Compound & Space group & Functional & Largest site-resolved magnetic moment [μB] & Magnetisation μ$_{0M}$ [T] & Ferromagnetic stabilization energy relative to the lowest competing magnetic order [meV per magnetic atom] \\
\hline
F$_5$FeK & P4/mmm & r²SCAN+U & 3.26 & 0.00 & -101 \\
MnMoN2 & Pbcm & DFT-r2SCAN & 3.81 & 0.00 & -307 \\